{"formula": "rhombohedral Sc2Se2Te", "sg": "R-3m", "case": "nanosheet, number of layers: 2", "xc": "rev-vdW-DF2", "electron affinity [eV]": 4.79}
{"formula": "orthorhombic Li2GeO3", "sg": "Cmc2_1", "case": "(110) slab, thickness t = 4.8 Å", "xc": "PBE", "electron affinity [eV]": 2.45}